Relaxed structures from a DFT study of atomic F adsorbed on Si-terminated Mo3Si(110) precovered with 8.9 F per nm²

They can include metastable forms and reference structures, such as a clean host or a free molecule. Learned potentials proposed many of the starting structures, and made any amorphous part.

A slab (F12Mo48Si24), relaxed in rev-vdW-DF2 with the first 32 atoms held:
84
Lattice="11.9807 0 0 -3.9936 11.2955 0 0 0 22.5" pbc="T T F"
Si 5.99 0 6
Si 9.984 1.412 6
Si 1.997 2.824 6
Si 5.99 4.236 6
Si -1.997 5.648 6
Si 1.997 7.06 6
Si 5.99 8.472 6
Si -1.997 9.884 6
Mo 0.499 0.706 6.865
Mo 3.494 0.706 6.865
Mo -0.499 3.53 6.865
Mo 8.486 3.53 6.865
Mo 4.493 6.354 6.865
Mo 7.488 6.354 6.865
Mo 0.499 9.178 6.865
Mo 3.494 9.178 6.865
Mo 7.987 0.706 7.729
Mo 5.99 2.118 7.729
Mo 3.994 3.53 7.729
Mo 1.997 4.942 7.729
Mo 0 6.354 7.729
Mo -1.997 7.766 7.729
Mo 7.987 9.178 7.729
Mo 5.99 10.589 7.729
Mo 1.498 2.118 8.594
Mo 10.483 2.118 8.594
Mo 6.489 4.942 8.594
Mo 9.485 4.942 8.594
Mo 2.496 7.766 8.594
Mo 5.491 7.766 8.594
Mo -1.498 10.589 8.594
Mo 1.498 10.589 8.594
Si 0.002 0 9.414
Si 3.981 1.443 9.427
Si 0.03 4.229 9.43
Si 3.98 5.643 9.432
Si 7.996 7.049 9.435
Si 3.995 9.887 9.419
Si 7.986 2.842 9.458
Si 0.013 8.466 9.453
Mo 9.421 0.66 10.305
Mo 6.518 0.771 10.304
Mo -1.459 6.408 10.313
Mo -2.533 9.105 10.312
Mo 6.543 9.259 10.299
Mo 5.477 3.48 10.424
Mo 2.578 3.623 10.443
Mo 1.453 6.293 10.421
Mo 1.965 0.672 11.102
Mo -0.035 2.078 11.1
Mo 9.981 3.533 11.149
Mo 6.002 6.417 11.076
Mo 4.018 7.801 11.1
Mo 2.017 9.217 11.103
Mo 0.005 10.594 11.137
Mo 7.972 4.957 11.166
Mo 4.433 1.891 11.992
Mo 7.558 2.105 12.04
Mo 0.297 4.781 11.997
Mo 3.742 5.143 12.034
Mo -0.547 7.847 12.039
Mo 8.451 7.752 12.039
Mo 4.461 10.563 12.011
Mo 7.52 10.643 12.002
Si 1.931 2.716 12.748
Si 9.964 1.381 12.833
Si 1.985 7.193 12.781
Si 6.006 8.531 12.801
Si -2.022 9.872 12.833
Si 2.034 11.274 12.845
Si -1.987 5.696 12.853
Si 6.756 4.67 13.372
F 5.071 4.474 13.681
F 2.841 6.126 13.832
F 3.16 2.341 13.887
F 1.174 3.777 13.866
F 1.017 7.766 14.011
F 7.154 3.183 14.052
F 10.306 1.675 14.393
F 9.801 5.381 14.435
F 5.691 8.233 14.366
F -1.863 10.295 14.393
F 1.883 10.921 14.423
F 7.04 5.649 14.603

A slab (F12Mo48Si24), relaxed in rev-vdW-DF2 with the first 32 atoms held:
84
Lattice="11.9807 0 0 -3.9936 11.2955 0 0 0 22.5" pbc="T T F"
Si 5.99 0 6
Si 9.984 1.412 6
Si 1.997 2.824 6
Si 5.99 4.236 6
Si -1.997 5.648 6
Si 1.997 7.06 6
Si 5.99 8.472 6
Si -1.997 9.884 6
Mo 0.499 0.706 6.865
Mo 3.494 0.706 6.865
Mo -0.499 3.53 6.865
Mo 8.486 3.53 6.865
Mo 4.493 6.354 6.865
Mo 7.488 6.354 6.865
Mo 0.499 9.178 6.865
Mo 3.494 9.178 6.865
Mo 7.987 0.706 7.729
Mo 5.99 2.118 7.729
Mo 3.994 3.53 7.729
Mo 1.997 4.942 7.729
Mo 0 6.354 7.729
Mo -1.997 7.766 7.729
Mo 7.987 9.178 7.729
Mo 5.99 10.589 7.729
Mo 1.498 2.118 8.594
Mo 10.483 2.118 8.594
Mo 6.489 4.942 8.594
Mo 9.485 4.942 8.594
Mo 2.496 7.766 8.594
Mo 5.491 7.766 8.594
Mo -1.498 10.589 8.594
Mo 1.498 10.589 8.594
Si 0.004 0.009 9.421
Si 4.005 1.43 9.422
Si 0.015 4.26 9.413
Si 8.005 7.054 9.431
Si 0.026 8.463 9.448
Si 3.994 9.887 9.419
Si 7.989 2.849 9.45
Si 3.988 5.661 9.453
Mo 9.432 0.665 10.308
Mo 6.543 0.779 10.297
Mo 2.543 3.596 10.32
Mo -1.451 6.423 10.309
Mo -2.528 9.122 10.31
Mo 6.548 9.264 10.307
Mo 5.463 3.505 10.413
Mo 1.518 6.316 10.53
Mo 1.998 0.709 11.108
Mo -0.006 2.115 11.11
Mo 9.993 3.541 11.134
Mo 6.018 6.457 11.089
Mo 4.058 7.83 11.094
Mo 2.036 9.224 11.088
Mo 0.028 10.615 11.122
Mo 7.971 4.965 11.173
Mo 4.398 2.002 12.016
Mo 7.591 2.124 12.014
Mo 3.666 4.905 12.004
Mo 8.462 7.776 12.044
Mo -0.571 7.901 12
Mo 4.473 10.564 12.021
Mo 7.534 10.654 12.001
Mo 0.362 4.718 12.088
Si 9.982 1.384 12.836
Si 1.952 2.725 12.788
Si 9.951 5.684 12.8
Si 6.013 8.546 12.829
Si -2.019 9.918 12.838
Si 2.034 11.279 12.802
Si 1.786 6.838 13.035
Si 6.779 4.614 13.37
F 5.107 4.282 13.652
F 3.213 6.518 13.813
F 1.056 8.007 13.935
F 7.234 3.136 14.045
F 0.988 5.573 13.971
F 10.306 1.703 14.392
F 1.902 2.552 14.401
F 9.87 5.398 14.397
F 5.771 8.277 14.409
F -1.815 10.298 14.4
F 1.829 11.103 14.404
F 6.998 5.589 14.614

A slab (F12Mo48Si24), relaxed in rev-vdW-DF2 with the first 32 atoms held:
84
Lattice="11.9807 0 0 -3.9936 11.2955 0 0 0 22.5" pbc="T T F"
Si 5.99 0 6
Si 9.984 1.412 6
Si 1.997 2.824 6
Si 5.99 4.236 6
Si -1.997 5.648 6
Si 1.997 7.06 6
Si 5.99 8.472 6
Si -1.997 9.884 6
Mo 0.499 0.706 6.865
Mo 3.494 0.706 6.865
Mo -0.499 3.53 6.865
Mo 8.486 3.53 6.865
Mo 4.493 6.354 6.865
Mo 7.488 6.354 6.865
Mo 0.499 9.178 6.865
Mo 3.494 9.178 6.865
Mo 7.987 0.706 7.729
Mo 5.99 2.118 7.729
Mo 3.994 3.53 7.729
Mo 1.997 4.942 7.729
Mo 0 6.354 7.729
Mo -1.997 7.766 7.729
Mo 7.987 9.178 7.729
Mo 5.99 10.589 7.729
Mo 1.498 2.118 8.594
Mo 10.483 2.118 8.594
Mo 6.489 4.942 8.594
Mo 9.485 4.942 8.594
Mo 2.496 7.766 8.594
Mo 5.491 7.766 8.594
Mo -1.498 10.589 8.594
Mo 1.498 10.589 8.594
Si 0.002 0 9.414
Si 3.982 1.443 9.427
Si 0.029 4.229 9.429
Si 3.98 5.644 9.432
Si 7.997 7.049 9.435
Si 3.995 9.886 9.419
Si 7.987 2.842 9.459
Si 0.013 8.467 9.452
Mo 9.421 0.66 10.305
Mo 6.518 0.77 10.303
Mo -1.459 6.408 10.313
Mo -2.533 9.105 10.312
Mo 6.543 9.259 10.299
Mo 5.477 3.481 10.424
Mo 2.577 3.622 10.441
Mo 1.454 6.293 10.42
Mo 1.966 0.672 11.104
Mo -0.035 2.078 11.1
Mo 9.981 3.533 11.149
Mo 6.002 6.417 11.076
Mo 4.019 7.802 11.102
Mo 2.018 9.217 11.104
Mo 0.006 10.595 11.138
Mo 7.972 4.957 11.166
Mo 4.433 1.892 11.993
Mo 7.556 2.105 12.041
Mo 0.297 4.781 11.998
Mo 3.74 5.14 12.031
Mo -0.544 7.847 12.037
Mo 8.45 7.751 12.039
Mo 4.461 10.564 12.012
Mo 7.52 10.644 12.002
Si 1.932 2.717 12.747
Si 9.965 1.382 12.833
Si 1.985 7.192 12.781
Si 6.006 8.531 12.801
Si -2.019 9.871 12.833
Si 2.033 11.274 12.845
Si -1.986 5.697 12.852
Si 6.753 4.667 13.372
F 5.069 4.47 13.68
F 2.84 6.124 13.831
F 3.157 2.338 13.889
F 1.174 3.777 13.865
F 1.021 7.768 14.014
F 7.152 3.181 14.051
F 10.309 1.678 14.392
F 9.792 5.388 14.434
F 5.697 8.23 14.367
F -1.855 10.29 14.394
F 1.889 10.918 14.423
F 7.036 5.646 14.602

A slab (F13Mo48Si24), relaxed in rev-vdW-DF2 with the first 32 atoms held:
85
Lattice="11.9807 0 0 -3.9936 11.2955 0 0 0 22.5" pbc="T T F"
Si 5.99 0 6
Si 9.984 1.412 6
Si 1.997 2.824 6
Si 5.99 4.236 6
Si -1.997 5.648 6
Si 1.997 7.06 6
Si 5.99 8.472 6
Si -1.997 9.884 6
Mo 0.499 0.706 6.865
Mo 3.494 0.706 6.865
Mo -0.499 3.53 6.865
Mo 8.486 3.53 6.865
Mo 4.493 6.354 6.865
Mo 7.488 6.354 6.865
Mo 0.499 9.178 6.865
Mo 3.494 9.178 6.865
Mo 7.987 0.706 7.729
Mo 5.99 2.118 7.729
Mo 3.994 3.53 7.729
Mo 1.997 4.942 7.729
Mo 0 6.354 7.729
Mo -1.997 7.766 7.729
Mo 7.987 9.178 7.729
Mo 5.99 10.589 7.729
Mo 1.498 2.118 8.594
Mo 10.483 2.118 8.594
Mo 6.489 4.942 8.594
Mo 9.485 4.942 8.594
Mo 2.496 7.766 8.594
Mo 5.491 7.766 8.594
Mo -1.498 10.589 8.594
Mo 1.498 10.589 8.594
Si 0.003 0.005 9.416
Si 4.002 1.433 9.425
Si 7.988 2.846 9.449
Si 0.011 4.261 9.422
Si 8.011 7.048 9.432
Si 3.984 9.894 9.429
Si 3.99 5.653 9.455
Si 0.025 8.47 9.458
Mo 9.434 0.662 10.309
Mo 6.541 0.778 10.295
Mo 2.512 3.597 10.33
Mo -1.434 6.409 10.335
Mo -2.522 9.115 10.306
Mo 6.554 9.265 10.304
Mo 5.452 3.515 10.417
Mo 1.492 6.294 10.44
Mo 1.994 0.685 11.099
Mo -0.003 2.107 11.11
Mo 9.99 3.539 11.135
Mo 6.014 6.454 11.087
Mo 4.083 7.824 11.087
Mo 0.012 10.595 11.13
Mo 7.96 4.96 11.167
Mo 2.034 9.187 11.165
Mo 4.383 2.002 11.996
Mo 7.58 2.134 12.011
Mo 3.543 4.975 11.995
Mo 8.467 7.765 12.032
Mo -0.484 7.879 12.018
Mo 4.488 10.58 12.036
Mo 7.534 10.653 12.002
Mo 0.394 4.725 12.08
Si 6.017 0.017 12.781
Si 9.987 1.404 12.839
Si 1.96 2.656 12.788
Si 9.894 5.661 12.783
Si 6.045 8.551 12.823
Si -2.011 9.872 12.837
Si 6.724 4.665 13.371
Si 2.237 7.973 13.392
F 5.052 4.48 13.674
F 2.892 6.449 13.682
F 0.59 5.002 13.946
F 7.104 3.149 14.012
F 0.681 7.712 13.97
F 10.3 1.7 14.4
F 1.933 2.476 14.393
F 9.835 5.46 14.382
F 5.797 8.239 14.393
F -1.832 10.278 14.396
F 1.721 11.263 14.376
F 7.053 5.603 14.618
F 2.882 8.734 14.639

A slab (F13Mo48Si24), relaxed in rev-vdW-DF2 with the first 32 atoms held:
85
Lattice="11.9807 0 0 -3.9936 11.2955 0 0 0 22.5" pbc="T T F"
Si 5.99 0 6
Si 9.984 1.412 6
Si 1.997 2.824 6
Si 5.99 4.236 6
Si -1.997 5.648 6
Si 1.997 7.06 6
Si 5.99 8.472 6
Si -1.997 9.884 6
Mo 0.499 0.706 6.865
Mo 3.494 0.706 6.865
Mo -0.499 3.53 6.865
Mo 8.486 3.53 6.865
Mo 4.493 6.354 6.865
Mo 7.488 6.354 6.865
Mo 0.499 9.178 6.865
Mo 3.494 9.178 6.865
Mo 7.987 0.706 7.729
Mo 5.99 2.118 7.729
Mo 3.994 3.53 7.729
Mo 1.997 4.942 7.729
Mo 0 6.354 7.729
Mo -1.997 7.766 7.729
Mo 7.987 9.178 7.729
Mo 5.99 10.589 7.729
Mo 1.498 2.118 8.594
Mo 10.483 2.118 8.594
Mo 6.489 4.942 8.594
Mo 9.485 4.942 8.594
Mo 2.496 7.766 8.594
Mo 5.491 7.766 8.594
Mo -1.498 10.589 8.594
Mo 1.498 10.589 8.594
Si 0.001 0.003 9.408
Si 3.988 1.453 9.425
Si 0.034 4.233 9.418
Si 3.966 5.637 9.438
Si 8.004 7.051 9.433
Si 0.022 8.457 9.447
Si 3.993 9.9 9.413
Si 7.974 2.849 9.458
Mo 9.43 0.669 10.302
Mo 6.506 0.782 10.311
Mo -1.44 6.398 10.314
Mo -2.526 9.112 10.306
Mo 6.55 9.267 10.29
Mo 5.454 3.494 10.446
Mo 2.567 3.607 10.493
Mo 1.463 6.275 10.459
Mo 1.986 0.664 11.087
Mo -0.044 2.102 11.091
Mo 9.975 3.547 11.143
Mo 6.009 6.426 11.069
Mo 4.044 7.818 11.079
Mo 2.029 9.211 11.094
Mo 0.021 10.59 11.13
Mo 7.977 4.974 11.166
Mo 7.56 2.123 12.028
Mo 3.766 5.175 12.047
Mo 8.451 7.771 12.036
Mo -0.56 7.866 12.027
Mo 4.48 10.561 12.004
Mo 7.519 10.64 12
Mo 4.392 1.869 12.085
Mo 0.305 4.722 12.118
Si 9.967 1.389 12.83
Si 1.809 2.547 12.759
Si 9.925 5.709 12.817
Si 2.008 7.234 12.761
Si 6.016 8.542 12.801
Si -2.024 9.892 12.838
Si 2.069 11.193 12.813
Si 6.8 4.74 13.404
F 5.131 4.745 13.725
F 2.945 6.33 13.84
F 4.496 2.2 13.941
F 0.885 7.709 13.911
F 7.109 3.205 14.006
F 0.648 4.925 13.968
F 10.296 1.681 14.388
F 1.826 2.519 14.356
F 9.854 5.427 14.406
F 5.694 8.207 14.356
F -1.847 10.298 14.395
F 1.9 10.915 14.396
F 7.206 5.661 14.642

A slab (F13Mo48Si24), relaxed in rev-vdW-DF2 with the first 32 atoms held:
85
Lattice="11.9807 0 0 -3.9936 11.2955 0 0 0 22.5" pbc="T T F"
Si 5.99 0 6
Si 9.984 1.412 6
Si 1.997 2.824 6
Si 5.99 4.236 6
Si -1.997 5.648 6
Si 1.997 7.06 6
Si 5.99 8.472 6
Si -1.997 9.884 6
Mo 0.499 0.706 6.865
Mo 3.494 0.706 6.865
Mo -0.499 3.53 6.865
Mo 8.486 3.53 6.865
Mo 4.493 6.354 6.865
Mo 7.488 6.354 6.865
Mo 0.499 9.178 6.865
Mo 3.494 9.178 6.865
Mo 7.987 0.706 7.729
Mo 5.99 2.118 7.729
Mo 3.994 3.53 7.729
Mo 1.997 4.942 7.729
Mo 0 6.354 7.729
Mo -1.997 7.766 7.729
Mo 7.987 9.178 7.729
Mo 5.99 10.589 7.729
Mo 1.498 2.118 8.594
Mo 10.483 2.118 8.594
Mo 6.489 4.942 8.594
Mo 9.485 4.942 8.594
Mo 2.496 7.766 8.594
Mo 5.491 7.766 8.594
Mo -1.498 10.589 8.594
Mo 1.498 10.589 8.594
Si -0.001 0.006 9.421
Si 4.009 1.423 9.421
Si 7.981 2.848 9.447
Si -0.014 4.265 9.425
Si 8.02 7.032 9.449
Si 0.013 8.459 9.428
Si 3.983 9.89 9.424
Si 3.996 5.649 9.459
Mo 9.432 0.645 10.307
Mo 6.542 0.778 10.294
Mo 2.515 3.574 10.299
Mo -2.534 9.123 10.308
Mo 6.555 9.246 10.314
Mo 5.435 3.516 10.418
Mo 1.503 6.282 10.414
Mo -1.448 6.439 10.43
Mo 1.985 0.703 11.099
Mo -0.011 2.104 11.117
Mo 9.964 3.495 11.105
Mo 6.004 6.452 11.109
Mo 4.075 7.811 11.095
Mo -0.003 10.598 11.111
Mo 7.938 4.93 11.197
Mo 2.033 9.178 11.161
Mo 4.343 2.021 11.992
Mo 7.589 2.126 12.005
Mo 0.493 4.709 11.99
Mo 3.458 4.916 12.038
Mo -0.394 8.024 12.003
Mo 4.482 10.563 12.033
Mo 7.523 10.652 12.015
Mo 8.421 7.813 12.056
Si 5.997 0.007 12.755
Si 9.989 1.389 12.836
Si 1.939 2.727 12.844
Si 9.941 5.614 12.761
Si -2.015 9.913 12.839
Si 6.035 8.548 12.858
Si 6.7 4.607 13.387
Si 2.175 7.925 13.363
F 5.019 4.453 13.67
F 2.741 6.376 13.725
F -0.767 5.094 13.822
F 7.042 3.064 14.004
F 9.29 6.578 13.973
F 0.59 7.626 13.954
F 10.265 1.734 14.399
F 1.867 2.395 14.432
F 5.714 8.232 14.416
F -1.863 10.31 14.405
F 1.697 11.269 14.351
F 2.77 8.684 14.635
F 7.018 5.47 14.691

A slab (F13Mo48Si24), relaxed in rev-vdW-DF2 with the first 32 atoms held:
85
Lattice="11.9807 0 0 -3.9936 11.2955 0 0 0 22.5" pbc="T T F"
Si 5.99 0 6
Si 9.984 1.412 6
Si 1.997 2.824 6
Si 5.99 4.236 6
Si -1.997 5.648 6
Si 1.997 7.06 6
Si 5.99 8.472 6
Si -1.997 9.884 6
Mo 0.499 0.706 6.865
Mo 3.494 0.706 6.865
Mo -0.499 3.53 6.865
Mo 8.486 3.53 6.865
Mo 4.493 6.354 6.865
Mo 7.488 6.354 6.865
Mo 0.499 9.178 6.865
Mo 3.494 9.178 6.865
Mo 7.987 0.706 7.729
Mo 5.99 2.118 7.729
Mo 3.994 3.53 7.729
Mo 1.997 4.942 7.729
Mo 0 6.354 7.729
Mo -1.997 7.766 7.729
Mo 7.987 9.178 7.729
Mo 5.99 10.589 7.729
Mo 1.498 2.118 8.594
Mo 10.483 2.118 8.594
Mo 6.489 4.942 8.594
Mo 9.485 4.942 8.594
Mo 2.496 7.766 8.594
Mo 5.491 7.766 8.594
Mo -1.498 10.589 8.594
Mo 1.498 10.589 8.594
Si 0.006 0.007 9.423
Si 4.015 1.423 9.421
Si 7.973 2.839 9.443
Si 0.003 4.253 9.421
Si 8.007 7.052 9.429
Si 0.025 8.457 9.446
Si 3.988 9.899 9.42
Si 3.981 5.66 9.468
Mo 9.446 0.663 10.306
Mo 2.516 3.573 10.319
Mo -1.436 6.408 10.326
Mo -2.529 9.117 10.306
Mo 6.547 9.259 10.307
Mo 6.538 0.773 10.393
Mo 5.434 3.511 10.415
Mo 1.484 6.259 10.472
Mo 1.999 0.698 11.105
Mo 0.003 2.114 11.108
Mo 9.989 3.529 11.135
Mo 6.01 6.452 11.092
Mo 4.067 7.822 11.106
Mo 2.02 9.194 11.09
Mo 0.01 10.579 11.117
Mo 7.973 4.98 11.16
Mo 4.309 2.007 11.991
Mo 7.659 2.217 12.001
Mo 8.458 7.773 12.041
Mo -0.54 7.895 12.016
Mo 4.511 10.557 12.013
Mo 7.541 10.642 12.009
Mo 0.382 4.686 12.132
Mo 3.586 4.846 12.066
Si 10.006 1.382 12.845
Si 9.915 5.669 12.784
Si 2.01 7.218 12.767
Si 6.023 8.548 12.838
Si -2.019 9.901 12.841
Si 1.964 2.677 12.862
Si 1.984 11.208 12.862
Si 6.784 4.694 13.377
F 5.126 4.541 13.709
F 5.195 1.199 13.809
F 2.963 6.318 13.808
F 0.881 7.699 13.908
F 7.147 3.148 13.98
F 0.555 4.972 14.005
F 2.466 10.46 14.231
F 10.326 1.671 14.405
F 1.753 2.377 14.433
F 9.836 5.458 14.382
F 5.758 8.233 14.406
F -1.804 10.29 14.4
F 7.144 5.598 14.64

A slab (F12Mo48Si24), relaxed in rev-vdW-DF2 with the first 32 atoms held:
84
Lattice="11.9807 0 0 -3.9936 11.2955 0 0 0 22.5" pbc="T T F"
Si 5.99 0 6
Si 9.984 1.412 6
Si 1.997 2.824 6
Si 5.99 4.236 6
Si -1.997 5.648 6
Si 1.997 7.06 6
Si 5.99 8.472 6
Si -1.997 9.884 6
Mo 0.499 0.706 6.865
Mo 3.494 0.706 6.865
Mo -0.499 3.53 6.865
Mo 8.486 3.53 6.865
Mo 4.493 6.354 6.865
Mo 7.488 6.354 6.865
Mo 0.499 9.178 6.865
Mo 3.494 9.178 6.865
Mo 7.987 0.706 7.729
Mo 5.99 2.118 7.729
Mo 3.994 3.53 7.729
Mo 1.997 4.942 7.729
Mo 0 6.354 7.729
Mo -1.997 7.766 7.729
Mo 7.987 9.178 7.729
Mo 5.99 10.589 7.729
Mo 1.498 2.118 8.594
Mo 10.483 2.118 8.594
Mo 6.489 4.942 8.594
Mo 9.485 4.942 8.594
Mo 2.496 7.766 8.594
Mo 5.491 7.766 8.594
Mo -1.498 10.589 8.594
Mo 1.498 10.589 8.594
Si 0.005 0.007 9.419
Si 3.998 1.435 9.429
Si 7.989 2.846 9.448
Si 0.009 4.25 9.418
Si 8.005 7.051 9.436
Si 3.996 9.89 9.417
Si 3.979 5.661 9.457
Si 0.031 8.46 9.457
Mo 9.436 0.668 10.307
Mo 6.537 0.778 10.294
Mo -1.442 6.405 10.328
Mo -2.521 9.116 10.312
Mo 6.553 9.262 10.302
Mo 5.465 3.506 10.404
Mo 2.526 3.607 10.35
Mo 1.472 6.27 10.472
Mo 1.999 0.69 11.1
Mo -0.007 2.115 11.116
Mo 9.989 3.541 11.141
Mo 6.009 6.438 11.098
Mo 4.059 7.822 11.103
Mo 2.032 9.227 11.112
Mo 0.021 10.608 11.136
Mo 7.959 4.959 11.165
Mo 4.425 2.007 12.016
Mo 7.589 2.118 12.013
Mo 3.644 4.952 12.015
Mo 8.454 7.774 12.041
Mo -0.546 7.883 12.03
Mo 4.476 10.567 12.013
Mo 7.535 10.649 11.998
Mo 0.329 4.701 12.142
Si 9.99 1.392 12.834
Si 1.953 2.652 12.772
Si 9.897 5.678 12.809
Si 2.025 7.209 12.764
Si 6.016 8.541 12.822
Si -2.018 9.893 12.844
Si 2.034 11.29 12.809
Si 6.714 4.57 13.344
F 5.049 4.13 13.619
F 2.972 6.286 13.81
F 0.912 7.695 13.917
F 7.244 3.134 14.048
F 0.561 4.934 14.013
F 10.304 1.681 14.396
F 2.034 2.507 14.38
F 9.724 5.457 14.403
F 5.729 8.286 14.397
F -1.849 10.3 14.404
F 1.86 11.046 14.405
F 6.836 5.572 14.579
